Calculated properties

With PBEsol, we obtain for Sr4PoS3 (Pm-3m, No. 221) a directionally averaged hole effective mass (harmonic mean) of 0.355 m0, a G_Hill of 28.76 GPa, a modulus of elasticity (Hill average) of 71.06 GPa, a frequency of the highest optical mode at Γ in the computed cell of 190.0 cm^-1, a formation energy referenced to the Fm-3m phases of SrPo and SrS of 124.8 meV/atom and a Hill-averaged Poisson ratio of 0.235.